Calculated properties

amorphous HfO2 surface with OH at an areal density of 6.7 nm⁻², C atom (in C7H12HfNO; bonded to 3 H and N; one of 2 alike) of the adsorbed product of the step O-Hf(C5H5)(NMe2)2* + H2O → O-Hf(C5H5)(NMe2)(OH)* + HNMe2 (earlier: HfCp(NMe2)3 binds at O-H and loses NMe2 as HNMe2), coverage 0.84 per nm² / HSE06 ΔSCF on r2SCAN+rVV10 geometries (remark: not checked against measurements; one small patch, and a learned potential made the glass; the product may have lower forms) / core-level C 1s binding-energy shift (relative to C bonded to 3 H and N in gaseous HfCp(NMe2)3): -0.66 eV